r²SCAN predicts that the (11-20) surface of Ti6NO2 (space group P-31m) (10.2 Å film) has a DOS within ~0.2 eV of EF of 0.982 states/eV per atom.
GGA-PBEsol predicts that TaV2Mn3(1 1 0) surface (space group P4/mmm) (8.2 Å thin film) (remark: doubtful) has a DOS within ~0.2 eV of EF of 0.850 states/eV per atom, a spin polarisation near the Fermi level of -9.35 % and a maximum site-projected spin moment of 1.343 μ_B.
GGA-PBEsol gives WMoC2 (space group Imm2) a DOS within ~0.2 eV of EF of 0.181 states/eV per atom.
r²SCAN+SOC gives HfZr2TiN4 (space group P4mm) a DOS within ~0.2 eV of EF of 0.361 states/eV per atom.